Simulation summary

With ωB97M-V/SMD//B3LYP-D4 with no outer waters, we obtain for the [Cr(C₃H₂O₄)₂(H₂O)₂]⁻ anion in water (octahedral, quartet, ligand bound by 4 carboxyl O; ligand, in any protonation state: malonate) a smallest Cr–O_carboxyl WBI of 0.42, a Cr–O(ligand carboxyl) Wiberg bond order (max.) of 0.46 and a Cr–OH2 Wiberg bond index of 0.27.